Simulation summary

DD-PBE0 on HSE06 geometries predicts that interstitial Mo in diamond cubic Si [Fd-3m] (charge +1, spin 1/2, about C3v symmetry, nucleus: Si with 4 Si at 2.34 to 2.39 Å and 1 Mo at 2.49 Å, 2.49 Å from the atom with the most spin) (remark: sensitive to the k-mesh; rough, as it's sensitive to the k-mesh; the isotropic part lacks core polarization) has a ²⁹Si isotropic hyperfine coupling constant of 25.9 MHz and an axial component b of the ²⁹Si hyperfine tensor (A∥ = a + 2b) of -1.19 MHz.